Simulation summary

Compound; Case; Method; Remark; Result
amorphous HfO2; interstitial H, mean over sites; HSE06; "this method failed its lab check; a learned potential made the glass; the carrier often lies away from the defect"; "(+/0) donor level above the valence band 4.92 eV; (+/0) donor level below the conduction band 0.71 eV; (0/−) acceptor level above the valence band 2.53 eV; (0/−) acceptor level below the conduction band 3.10 eV"
amorphous Hf16.67Si16.67O66.67 (at.%); Cu interstitial defect (Cu_i), site-averaged; HSE06; "this method failed its lab check; a learned potential made the glass"; "(+/−) transition level above the valence band 4.49 eV; (+/−) transition level below the conduction band 1.44 eV"